First-principles data

[LAK on r2SCAN geometries] low-density a-InGaZnO₄ model with ρ = 4.75 g·cm⁻³, O atom (bonded to 2 In and 1 Zn; 3.98 Å from the defect) at an O vacancy holding one H (charge +1; as H on metal; the missing O was bonded to 2 In, 1 Ga and 1 Zn; nearest metals Ga at 2.0 Å, In at 2.0 Å, In at 2.5 Å, Zn at 2.8 Å and Zn at 3.5 Å) (remark: such values missed their lab check; a learned potential made the glass): quadrupole coupling C_Q of ¹⁷O = 4.62 MHz